Calculated properties

amorphous InGaZnO4 (cooled at 3 K/ps), O atom (bonded to 2 In, 1 Ga and 1 Zn; 2.95 Å from the defect) at interstitial H (charge +1; as a hydroxyl; nearest metals Ga at 2.5 Å, Zn at 2.7 Å, Zn at 2.7 Å, In at 2.8 Å and Zn at 2.8 Å) by r2SCAN meta-GGA (remark: not checked against measurements; a learned potential made the glass; without the cell's charged background, about 0.2 eV higher per unit of positive charge; with the core hole its sign may differ) -> O 1s binding energy shift without final-state effects, relative to the O average in the defect-free film 0.20 eV, defect-induced initial-state shift in the O 1s binding energy of the same atom 0.00 eV